formula & system & functional & remark & result \\
\hline
a Si dangling bond (backed by three Si) near the interface of SiO2 on Si0.75Ge0.25(001) strained to Si & 0.8 Å into the Si0.75Ge0.25 from interface 2, total charge 0, reaction: Si-H + NH3 → Si-NH2 + H2 & r2SCAN+rVV10 + transition-state theory with a kT/h prefactor & one path at one site in one model; not checked against measurements & log10(k_forward [s⁻¹]), ZPE included, at 125 °C 2.0; log10(k_forward [s⁻¹]), ZPE included, at 400 °C 6.7; log10 of the backward rate constant in s⁻¹, including ZPE correction, at 125 °C 1.1; log10 of the backward rate constant in s⁻¹, including ZPE correction, at 400 °C 6.2 \\
O vacancy close to the o-HfO2(100)/a-SiO2 heterointerface & 5.0 Å into the amorphous SiO2 from interface 1, total charge 0, reaction: Si-Si + H2O → Si-OH + H-Si & HISS + transition-state theory with a kT/h prefactor & one path at one site in one model; may include a change elsewhere in the stack; the start differs between HSE06 and r2SCAN; not checked against measurements & log10(k_forward [s⁻¹]), ZPE included, at 125 °C -6.1; log10(k_forward [s⁻¹]), ZPE included, at 400 °C 1.9 \\
near-interfacial oxygen vacancy in the HfSiO4/Si(001) system & 0.9 Å into the amorphous HfSiO4 from interface 1, the upper (001) face of Si against HfSiO4, total charge 0, reaction: Si-Si + H2 → Si-H + H-Si & HSE06 + transition-state theory with a kT/h prefactor & one path at one site in one model; not checked against measurements & log10(k_forward [s⁻¹]), ZPE included, at 125 °C -4.8; log10(k_forward [s⁻¹]), ZPE included, at 400 °C 2.7; log10 of the backward rate constant in s⁻¹, including ZPE correction, at 125 °C -12.0; log10 of the backward rate constant in s⁻¹, including ZPE correction, at 400 °C -1.6 \\
near-interface Si-N bond in nitrided SiO2 on Si(001) & 1.5 Å into the amorphous SiO2 from interface 1, total charge 0, reaction: Si-N + HCl → Si-Cl + H-N & r2SCAN + transition-state theory with a kT/h prefactor & one path at one site in one model; may include a change elsewhere in the stack; not checked against measurements & log10(k_forward [s⁻¹]), ZPE included, at 125 °C -22.1; log10(k_forward [s⁻¹]), ZPE included, at 400 °C -7.5; log10 of the backward rate constant in s⁻¹, including ZPE correction, at 125 °C -14.3; log10 of the backward rate constant in s⁻¹, including ZPE correction, at 400 °C -2.9 \\
N dangling bond (backed by three Si) near the interface of Si3N4 on Si(111) & 5.2 Å into the amorphous Si3N4 from interface 1, total charge 0, reaction: N-H → bare N + H on a nearby anion & HISS + transition-state theory with a kT/h prefactor & one path at one site in one model; not checked against measurements & log10(k_forward [s⁻¹]), ZPE included, at 125 °C 3.5; log10(k_forward [s⁻¹]), ZPE included, at 400 °C 7.6; log10 of the backward rate constant in s⁻¹, including ZPE correction, at 125 °C 6.7; log10 of the backward rate constant in s⁻¹, including ZPE correction, at 400 °C 9.4 \\